HSE06 on r2SCAN+rVV10 geometries run on polar Pca2₁ Hf0.5Zr0.5O2 containing Dy on 6.25% of cation sites together with compensating O-site vacancies on 1.56% of O sites, unstressed, one Hf15Zr15Dy2O63 SQS, uniform polarization inversion, polar → tetragonal → reversed polar (remark: not checked against measurements) finished: energy barrier for polarization reversal = 45.7 meV per formula unit
CCSD(T)//PBE0-D3(BJ) run on gas-phase reaction Ti(NMe2)4 + NH3 → Ti(NH2)(NMe2)3 + HNMe2 (remark: not checked against measurements; the barrier from the reactants' complex may be much higher) finished: enthalpy of activation at 298 K (one step, relative to separated reactants) = 48.2 kJ mol⁻¹
r2SCAN meta-GGA run on Pt in Fm-3m, Ag on Pt's site at the intrinsic stacking fault on (111) (remark: this method missed its lab check) finished: change in fault energy per 1% of sites, estimated for a dilute random solid solution = -5.0 mJ/m²
HSE06-D3(BJ)//r2SCAN+rVV10 run on otherwise H-passivated Si(001)-2×1 surface with non-rebonded SB steps, reaction SiH3CH3(g) → SiH3* + CH3* (dissociative adsorption) at two neighbouring atoms of a step's edge (bare Si and bare Si), surface supercell of 4.73 nm² (remark: r2SCAN+rVV10 missed its lab check on barriers; a spin crossing wasn't calculated) finished: surface reaction barrier from the adsorbed reactant, E_act = 1.04 eV, ΔE‡ measured from the infinitely separated reactants = 0.63 eV, reverse activation energy = 3.07 eV, energetic span δE, max(E_j − E_i) with state j after state i = 1.04 eV
dielectric-dependent range-separated hybrid r2SCAN run on 1T-PtSe2 (monolayer, free-standing), defect: Ti adatom (remark: a charge is only barely stable; such values missed their lab check) finished: trap level E_t − E_v (2+/+) = 0.04 eV, trap depth E_c − E_t (2+/+) = 2.43 eV, absolute (+2/+1) transition level (vacuum level = 0) = -6.40 eV
HSE06 on r2SCAN geometries run on amorphous InGaZnO4 (cooled at 3 K/ps), O atom (bonded to 2 In and 1 Ga; 3.13 Å from the defect) at an O vacancy (charge 0; the missing O was bonded to 1 Ga and 3 Zn; nearest metals Ga at 1.6 Å, Zn at 1.8 Å, Zn at 1.8 Å, Zn at 3.1 Å and Ga at 3.4 Å) (remark: such values missed their lab check; a learned potential made the glass) finished: ¹⁷O NMR quadrupolar coupling parameter C_Q = 4.15 MHz
ωB97X-D3(BJ) run on gaseous HfF4(PMe3)⁺, doublet, cation of: tetrafluoro(trimethylphosphine)hafnium finished: vibrational zero-point energy = 3.314 eV
HSE06 (partly with r2SCAN force constants) + T-matrix and Boltzmann transport run on zincblende BP in F-43m, cubic, Be-on-B substitution, q = -1, defect density 1×10²⁰ cm⁻³, without phonon-carrier scattering (remark: the same calculation in r2SCAN missed its lab check on dopants that give free carriers) finished: phonon thermal conductivity at 200 K = 642 W/m·K, phonon thermal conductivity at 400 K = 269 W/m·K, phonon thermal conductivity at 600 K = 175 W/m·K
DFT (PBEsol) run on tetragonal (P42/nmc) HfO2 doped with 6.25 at.% Ce (cation basis), epitaxially strained to the (111) plane of the polar phase at -3% biaxial strain, in its own lowest-energy orientation, single Hf30Ce2O64 SQS (remark: not checked against measurements; the tetragonal cell is distorted, and is tetragonal only on average) finished: calculated band gap (counting any defect levels) = 2.2 eV
PBEsol on r2SCAN geometries run on excess K atom in non-crystalline La2Si2O7, defect charge +1, ensemble average over cells (remark: not checked against measurements; a learned potential made the glass) finished: activation barrier for moving 10 Å from the ground-state site = 1.66 eV
r2SCAN meta-GGA run on amorphous Ga2O3, Ga atom (bonded to 4 O; 3.77 Å from the defect) at an O vacancy (charge 0; the missing O was bonded to 4 Ga; nearest metals Ga at 1.4 Å, Ga at 2.0 Å, Ga at 2.1 Å, Ga at 2.2 Å and Ga at 3.4 Å) (remark: such values missed their lab check; a learned potential made the glass) finished: NQCC C_Q for Ga-71 = 18.9 MHz, electric-field-gradient (EFG) asymmetry η = 0.87
LDA on r2SCAN+rVV10 geometries run on MFM capacitor at 0 V (ferroelectric: tetragonal P4mm PbTiO3 (001), both electrodes: Pt (001)), t_FE = 17 cation layers, TiO2-terminated, film strain ε_xx = ε_yy = -2%, FCC Pt strained to the FE lattice, sharp interfaces, single domain (remark: the same calculation in HSE06 missed its lab check) finished: electron Schottky barrier height with polarization pointing away from the interface = 0.92 eV, Φ_n (P pointing toward the interface) = 1.16 eV, hole Schottky barrier height with polarization pointing away from the interface = 0.76 eV, Φ_p (P pointing toward the interface) = 0.52 eV
r2SCAN meta-GGA run on zinc blende GaN with B on 2.08% of the cation sites, stress-free, one quasi-random Ga47BN48 cell (remark: not checked against measurements) finished: ΔE relative to wurtzite = 12.4 meV per formula unit
r2SCAN-D4/SMD//B3LYP-D4 run on H2PO4⁻-promoted Si–O bond hydrolysis of the SiO2 cluster model Si(OH)F2-OSiH3 in water, extra explicit waters: 3, etchant: 1 M, mechanism: associative (remark: this method missed its lab check) finished: Gibbs free energy of the reactant complex relative to the separated reactants at 25 °C = -1.2 kJ mol⁻¹, activation free energy from the separated reactants to the first transition state (Si–O bond formation) at 25 °C = 21.5 kJ mol⁻¹, relative Gibbs energy of intermediate 1 (adduct, 25 °C, separated reactants = 0) = 9.9 kJ mol⁻¹, ΔG‡(TS2, H transfer) measured from the separated reactants at 25 °C = 6.6 kJ mol⁻¹, G_rel of intermediate 2 (adduct, 25 °C, reference: reactants at infinite separation) = 2.7 kJ mol⁻¹, Gibbs free energy of the third intermediate (adduct) relative to the separated reactants at 25 °C = 26.4 kJ mol⁻¹
transition-state theory on rev-vdW-DF2//r2SCAN+rVV10 run on a-Si3N4 with 4.3 NH2/nm² and 4.3 NH/nm², reaction N-H* + HfCl4 → N-HfCl3* + HCl at a full inhibitor layer of acetic acid (bound by AcOH + NH2* → C2H3O2* + NH3; 4.3 per nm²), less one molecule per cell,, cell footprint 1.16 nm², gas pressure set to 10 Pa (remark: not checked against measurements; its edge-sharing tetrahedra may be unusually reactive; one patch of a glass that a learned potential made; the slab has a lower form; with estimated vibrations) finished: log10 of the net rate per site in s⁻¹ at 150 °C, for this reaction in the absence of competing ones = -4.8, log10 of the net rate per site in s⁻¹ at 250 °C, for this reaction in the absence of competing ones = -1.4, log10 of the net rate per site in s⁻¹ at 350 °C, for this reaction in the absence of competing ones = 0.9
r2SCAN-D4/SMD//B3LYP-D4 with no outer waters run on aqueous half-reaction [Mn(OH)3(H2O)3] + H⁺ + e⁻ ⇌ [Mn(OH)2(H2O)3] + H2O (remark: the same calculation in ωB97M-V/SMD missed its lab check; the method's mean absolute error on like measurements is 0.26 V) finished: standard electrode potential vs SHE = 0.04 V